Task: estimate the PBE result for double perovskite Ba2MnMoO6 (Fm-3m).
Answer: formation energy per atom -2.35 eV/atom

Q: What does r2SCAN give for Li2TlFeO4 (I-42m)?
A: The modulus of rigidity is 29 GPa and the E is 77 GPa.